LuCuSe2 (P3m1)
functional: r2SCAN
electronic contribution to the dielectric constant from r2SCAN: 8.61